Al3Sc (scandium trialuminide) (Pm-3m, #221), Rh dopant on an Al site (RhAl); RPBE (remark: not checked against measurements); formation energy relative to that of Rh's most stable site (extreme Al-rich limit, where a native defect costs no energy): 0.25 eV; formation energy relative to that of Rh's most stable site (extreme Sc-rich limit, where a native defect costs no energy): 0.00 eV; formation energy relative to that of Rh's most stable site (chemical potentials midway between their two extremes): 0.00 eV
TiSi2 (titanium disilicide) (Fddd, #70), Rh dopant on a Si site (RhSi), a < b < c axis setting; PBEsol (remark: not checked against measurements); formation energy relative to that of Rh's most stable site (extreme Ti-rich limit, where a native defect costs no energy): 0.00 eV; formation energy relative to that of Rh's most stable site (extreme Si-rich limit, where a native defect costs no energy): 4.80 eV; formation energy relative to that of Rh's most stable site (chemical potentials midway between their two extremes): 2.15 eV
CuAl2 (copper dialuminide) (I4/mcm, #140), Rh dopant on an Al site (RhAl); r²SCAN (remark: not checked against measurements); formation energy relative to that of Rh's most stable site (extreme Cu-rich limit, where a native defect costs no energy): 0.43 eV; formation energy relative to that of Rh's most stable site (extreme Al-rich limit, where a native defect costs no energy): 1.76 eV; formation energy relative to that of Rh's most stable site (chemical potentials midway between their two extremes): 1.09 eV